the reactant complex of the gas-phase reaction Al(CH3)3 + SiH3NHSiH3 → Al(N(SiH3)2)(CH3)2 + CH4, singlet; second reactant: a molecular model of an imide bridge; surface modeled: silicon nitride
functional: ωB97M-V//ωB97X-D3(BJ)
remark: not checked against measurements
enthalpy at 298 K relative to the separated reactants: -70.4 kJ/mol

reactant complex of the gas-phase oxidative addition Rh(Me-amd)(CO) + H2O → RhH(Me-amd)(OH)(CO), singlet; Me-amd: N,N'-dimethylacetamidinate
functional: PBE0-D3(BJ)//ωB97X-D3(BJ)
remark: not checked against measurements
enthalpy at 298 K relative to the separated reactants: -79.8 kJ/mol

the reactant complex of the gas-phase ligand exchange Al(C2H5)3 + SiH2Cl2 → Al(C2H5)2Cl + SiH2ClCH2CH3, singlet
functional: PBE0-D3(BJ)//ωB97X-D3(BJ)
remark: not checked against measurements
enthalpy at 298 K relative to the separated reactants: -27.3 kJ/mol

an intermediate of the gas-phase oxidative addition IrCl(CO)2 + H2 → IrH2Cl(CO)2, singlet, with both the old and the new bonds
functional: r²SCAN-D4//ωB97X-D3(BJ)
remark: not checked against measurements
enthalpy at 298 K relative to the separated reactants: -33.2 kJ/mol

reactant complex of the gas-phase protolysis MoO2Br2 + HN(CH3)2 → MoO2(N(CH3)2)Br + HBr, singlet state
functional: ωB97M-V//ωB97X-D3(BJ)
remark: not checked against measurements
enthalpy at 298 K relative to the separated reactants: -90.2 kJ/mol

ligand-exchange intermediate for Hf(CH₃O)₄(g) + Al(CH₃)₃(g) → Hf(CH₃O)₃(CH₃)(g) + Al(CH₃O)(CH₃)₂(g), total spin 0, having both the existing and the new bonds
functional: PW6B95-D3(BJ)//ωB97X-D3(BJ)
remark: not checked against measurements
enthalpy at 298 K relative to the separated reactants: -117.8 kJ/mol

reactant complex of the gas-phase reaction HfCpCl3 + Si(NH2)(OSiH3)3 → Hf(NH2)CpCl2 + SiCl(OSiH3)3, singlet; second reactant: a molecular model of an amino group on oxide; surface modeled: silicon oxynitride
functional: r²SCAN-D4//ωB97X-D3(BJ)
remark: not checked against measurements
enthalpy at 298 K relative to the separated reactants: -78.7 kJ/mol

the product complex of the gas-phase reaction HfCp2Cl2 + cyclo[NHSiH2NHSiH2] → Hf(cyclo[NSiH2NHSiH2])Cp2Cl + HCl, singlet; second reactant: a molecular model of a silazane ring of two Si; surface modeled: silicon nitride
functional: ωB97M-V//ωB97X-D3(BJ)
remark: not checked against measurements; a structure keeps a stray imaginary mode
enthalpy at 298 K relative to the separated reactants: 32.8 kJ/mol

post-reactive complex for RhCl(CO)₂ + Zn(C₂H₅)₂ → Rh(C₂H₅)(CO)₂ + Zn(C₂H₅)Cl (ligand exchange, gas phase), singlet state
functional: r²SCAN-D4//ωB97X-D3(BJ)
remark: not checked against measurements
enthalpy at 298 K relative to the separated reactants: -168.3 kJ/mol

ligand-exchange intermediate for Ti(CH₃)Cl₃(g) + Al(CH₃)₃(g) → Ti(CH₃)₂Cl₂(g) + Al(CH₃)₂Cl(g), total spin 0, having both the existing and the new bonds
functional: PBE0-D3(BJ)//ωB97X-D3(BJ)
remark: not checked against measurements
enthalpy at 298 K relative to the separated reactants: -32.5 kJ/mol

an intermediate of the gas-phase ligand exchange TaCl5 + AlH3 → TaHCl4 + AlH2Cl, singlet, with both the old and the new bonds
functional: PBE0-D3(BJ)//ωB97X-D3(BJ)
remark: not checked against measurements
enthalpy at 298 K relative to the separated reactants: -130.7 kJ/mol

reactant complex of the gas-phase oxidative addition Rh(C2H4)Cp + H2O → RhH(C2H4)Cp(OH), singlet state
functional: PW6B95-D3(BJ)//ωB97X-D3(BJ)
remark: not checked against measurements
enthalpy at 298 K relative to the separated reactants: -54.2 kJ/mol

reactant complex (RC) for the ligand-exchange reaction RhF₆ + Al(CH₃)₂Cl → RhClF₅ + Al(CH₃)₂F in the gas phase, spin quartet
functional: r²SCAN-D4//ωB97X-D3(BJ)
remark: not checked against measurements
enthalpy at 298 K relative to the separated reactants: -286.9 kJ/mol

reactant complex of the gas-phase reaction Mo(cyclo[CH2CHCHCHCHCHCH])(CO)2 + SiF(OH)(OSiH3)2 → MoH(cyclo[CH2CHCHCHCHCHCH])(OSiF(OSiH3)2)(CO)2, singlet; second reactant: a molecular model of a silanol beside a fluoride; surface modeled: silica
functional: PBE0-D3(BJ)//ωB97X-D3(BJ)
remark: not checked against measurements
enthalpy at 298 K relative to the separated reactants: -89.4 kJ/mol

reactant complex (RC) for the ligand-exchange reaction Ga(C₂H₅)₃ + AlCl₃ → Ga(C₂H₅)₂Cl + Al(C₂H₅)Cl₂ in the gas phase, singlet state
functional: PW6B95-D3(BJ)//ωB97X-D3(BJ)
remark: not checked against measurements
enthalpy at 298 K relative to the separated reactants: -46.2 kJ/mol

reactant complex (RC) of the protolysis AlH(CH₃)₂(g) + HCOOH(g) → Al(HCOO)(CH₃)₂(g) + H₂(g), singlet state
functional: r²SCAN-D4//ωB97X-D3(BJ)
remark: not checked against measurements
enthalpy at 298 K relative to the separated reactants: -117.4 kJ/mol